Calculated properties

Within HSE06, HoTlTe2 (R-3m, #166) (remark: 4f levels left out) is found to have a theoretical energy band gap of 1.0 eV.

Tl4LiI5 (R-3m, #166) was studied in r2SCAN+rVV10, where its electron DOS mass m_de equals 0.85 m₀, its effective conduction band density of states (300 K) equals 1.9e+19 per cm³, its energy separation to the next conduction band equals 0.64 eV, its hole effective mass m_p* equals 0.39 m₀, its m*_DOS,h equals 0.37 m₀ and its effective density of states in the valence band at 300 K equals 5.7e+18 per cm³.

Ta2CuLaO7Cl (P4/mmm, #123) was studied in r2SCAN+U, where its E_form equals -2.9 eV per atom.

ZnCu8 (I4/mmm, #139) was studied in r2SCAN, where its Drude plasma energy ħΩ_p equals 8.26 eV, its r.m.s. Fermi speed equals 10.3 ×10⁵ m/s, its product of resistivity and mean free path equals 7.73 ×10⁻¹⁶ Ω m², its minimum plasma frequency equals 8.07 eV, its plasma frequency along the direction where it is highest equals 8.63 eV and its ρλ product along the best axis equals 7.24 ×10⁻¹⁶ Ω m².

CrTaO4 (P21/c) was studied in r2SCAN+U shifted to the HSE06 gap, where its RI (long-wavelength limit) equals 2.22, its electronic dielectric constant equals 4.91, its index of refraction n for 589 nm light equals 2.28, its long-wavelength birefringence equals 0.147, its double refraction for 589 nm light equals 0.157 and its Abbe's number equals 25.

PtMgGe (F-43m, #216) was studied in r2SCAN, where its density of electronic states at ε_F equals 0.43 per eV per atom.

Within r2SCAN, RhLaN3 (Cmmm, #65) is found to have a partial DOS of La 5d states at E_F per eV and La atom of 0.093, a partial DOS of La 4f states at E_F per eV and La atom of 0.027, a partial DOS of Rh 4d states at E_F per eV and Rh atom of 0.35 and a partial DOS of N 2p states at E_F per eV and N atom of 0.14.

Within r2SCAN, TiTaMnCo (P4mm) is found to have a net magnetization of 0.2 μ_B/atom.

Within r2SCAN, GaCo8 (I4/mmm, #139) is found to have a reflectance dip wavelength of 420 nm and a R at the reflectance dip of 52 %.

Within r2SCAN, HfInH (P-6m2) is found to have an ε″ (interband, 3 eV) of 15 and an ε″ (interband, 5 eV) of 10.

BaSrAuBi (F-43m) was studied in r2SCAN+rVV10, where its mean net atomic charge of Ba from Bader analysis equals 1.25 e, its mean net atomic charge of Sr from Bader analysis equals 1.40 e, its mean net atomic charge of Au from Bader analysis equals -1.10 e and its mean net atomic charge of Bi from Bader analysis equals -1.55 e.

Within r2SCAN, GaIn2NaF6 (Fm-3m, #225) is found to have an E_form of -2.5 eV per atom.

Within r2SCAN, ZnPt3Ba2Si4 (P-4m2, #115) is found to have a mean net atomic charge of Ba from Bader analysis of 1.25 e, a mean net atomic charge of Pt from Bader analysis of -1.41 e, a mean net atomic charge of Zn from Bader analysis of 0.17 e and a mean net atomic charge of Si from Bader analysis of 0.39 e.

TaPt9Ga2 (P4/mmm) was studied in r2SCAN, where its V/N equals 15 Å³/atom.

Within r2SCAN, CaPt2Al (Pmmn) is found to have a density of electronic states at ε_F of 0.29 per eV per atom.

Within r2SCAN, Sn3InCo (C2/m, #12) is found to have an E_form of 0.1 eV per atom.